rev-vdW-DF2 predicts that an ordered monolayer of the thiol C12H10S (R-SH → RS* + ½ H2, R = biphenyl-4-yl) on bare Ru(0001) (4.54 molecules per nm², 2 per cell) has a mean number of bonds to the surface of 3 per molecule and a mean bond length from the molecule's S to the surface's Ru of 2.32 Å.
rev-vdW-DF2 predicts that an ordered monolayer of the carboxylic acid C3H6O2 (R-COOH → RCOO* + ½ H2, R = ethyl) on clean W(110) (3.54 molecules per square nanometre, with 1 in the computational cell) (remark: a carboxylate has bent over, and binds through its carbon too) has a mean number of bonds to the surface of 6 per molecule, a mean bond length from the molecule's O to the surface's W of 2.19 Å and a mean bond length from the molecule's C to the surface's W of 2.43 Å.
rev-vdW-DF2 gives an ordered monolayer of the phosphonic acid C7H9O3P (R-PO(OH)2 → RPO3H* + H*, R = benzyl, H* on a surface anion) on bare Cu2O(111) (3.23 molecules per nm², 1 per cell) (remark: a non-stoichiometric surface may be more stable; includes a rearrangement of the surface) a mean number of bonds to the surface of 1 per molecule and a bond length from the molecule's O to the surface's Cu of 1.86 Å.
rev-vdW-DF2 predicts that an ordered monolayer of the silanetriol C2H8O3Si (O-H* + R-Si(OH)3 → O-Si(OH)2R* + H2O, R = ethyl) on hydroxylated (0001) surface of α-quartz SiO$_2$ (geminal silanols, 9.7 OH/nm²) (4.87 molecules per square nanometre, with 1 in the computational cell) (remark: the silanes aren't cross-linked) has a mean number of bonds to the surface of 1 per molecule and a bond length from the molecule's Si to the surface's O of 1.67 Å.
rev-vdW-DF2 predicts that an ordered monolayer of the phosphonic acid C6H7O3P (R-PO(OH)2 → RPO3H* + H*, R = phenyl, H* on a surface anion) on unmodified ZrO$_2$($\bar{1}$11) in the monoclinic phase (4.51 molecules per square nanometre, with 2 in the computational cell) has a mean number of bonds to the surface of 1.5 per molecule and a mean bond length from the molecule's O to the surface's Zr of 2.17 Å.
rev-vdW-DF2 predicts that an ordered monolayer of the thiol C6H6S (R-SH → RS* + H*, R = phenyl, H* on a surface anion) on Al$_2$O$_3$(0001) (α phase, clean surface) (5.11 molecules per square nanometre, with 2 in the computational cell) has a mean number of bonds to the surface of 1 per molecule and a mean bond length from the molecule's S to the surface's Al of 2.23 Å.
rev-vdW-DF2 gives an ordered monolayer of the thiol C12H10S (R-SH → RS* + ½ H2, R = biphenyl-4-yl) on bare TiN(100) surface (4.48 molecules per square nanometre, with 2 in the computational cell) a mean number of bonds to the surface of 2 per molecule and a mean bond length from the molecule's S to the surface's Ti of 2.61 Å.
rev-vdW-DF2 predicts that an ordered monolayer of the phosphonic acid C6H7O3P (R-PO(OH)2 → RPO3H* + ½ H2, R = phenyl) on clean Cu(100) (5.26 molecules per square nanometre, with 2 in the computational cell) (remark: a proton has passed between the heads, so the equation gives their average form) has a mean number of bonds to the surface of 3 per molecule and a mean bond length from the molecule's O to the surface's Cu of 2.11 Å.
rev-vdW-DF2 gives an ordered monolayer of the aminosilane C6H17NSi (O-H* + R-SiMe2(NMe2) → O-SiMe2R* + HNMe2, R = ethyl) on (0001) face of beta-Si$_3$N$_4$ covered with 6.0 OH and 6.0 NH per nm² (2 molecules per square nanometre, with 1 in the computational cell) a mean number of bonds to the surface of 1 per molecule and a bond length from the molecule's Si to the surface's O of 1.68 Å.
rev-vdW-DF2 gives an ordered monolayer of the phosphonic acid C6H7O3P (R-PO(OH)2 → RPO3H* + ½ H2, R = phenyl) on clean Au(111) (3.43 molecules per square nanometre, with 1 in the computational cell) (remark: without the herringbone reconstruction) a mean number of bonds to the surface of 2 per molecule and a mean bond length from the molecule's O to the surface's Au of 2.28 Å.
rev-vdW-DF2 gives an ordered monolayer of the carboxylic acid C13H10O2 (R-COOH → RCOO* + ½ H2, R = biphenyl-4-yl) on clean Mo(110) (4.77 molecules per square nanometre, with 2 in the computational cell) a mean number of bonds to the surface of 2.5 per molecule and a mean bond length from the molecule's O to the surface's Mo of 2.19 Å.
rev-vdW-DF2 predicts that an ordered monolayer of the thiol C2H6S (R-SH → RS* + H*, R = ethyl, H* on a surface anion) on unmodified WO$_3$(001) in the monoclinic phase (3.69 molecules per square nanometre, with 2 in the computational cell) (remark: protons moved, so the layer isn't quite the equation's product) has a mean number of bonds to the surface of 1 per molecule and a mean bond length from the molecule's S to the surface's W of 2.83 Å.